Simulation summary

wurtzite AlSb (P63mc), (21-30) surface, ending in AlSb over AlSb / r2SCAN+rVV10 / onset of empty surface states below the bulk CB edge: 0.20 eV / mean in-plane tensile surface stress: 0.5 N/m
monoclinic LiSr2AlC4N8 (C2/c), (110) slab, outermost layer N, subsurface LiSrC / r2SCAN / onset of empty surface states below the bulk CB edge: 0.11 eV / mean in-plane tensile surface stress: 0.1 N/m
B3 beryllium selenide, (110) slab, outermost layer BeSe, subsurface BeSe / r2SCAN / onset of empty surface states below the bulk CB edge: 0.29 eV / mean in-plane tensile surface stress: 0.5 N/m
monoclinic CeTl2P2S7 (P21/c), (001) slab, outermost layer TlS, subsurface P / r2SCAN+rVV10 / onset of empty surface states below the bulk CB edge: 0.22 eV / mean in-plane tensile surface stress: 0.4 N/m
triclinic Cr7P6O24 (P-1), (010) slab, outermost layer O (out of CrO3), subsurface CrO2 (out of CrO3) and P / r2SCAN+U / onset of empty surface states below the bulk CB edge: 0.50 eV / mean in-plane tensile surface stress: 0.8 N/m
tetragonal TiSr3O5 (I4/mcm), (112) slab, outermost layer a half layer of Sr4O2, subsurface 2 O / r2SCAN / onset of empty surface states below the bulk CB edge: 1.30 eV / mean in-plane tensile surface stress: -0.8 N/m
BiMnO(AsO4) (P-1), (001) surface, ending in half a plane of O over Mn / r2SCAN+U / onset of empty surface states below the bulk CB edge: 0.11 eV / mean in-plane tensile surface stress: -0.5 N/m
triclinic Ni9CuO10 (P-1), (10-3) slab, outermost layer Ni9CuO10, subsurface Ni9CuO10 / r2SCAN+U / onset of empty surface states below the bulk CB edge: 0.34 eV / mean in-plane tensile surface stress: 4.1 N/m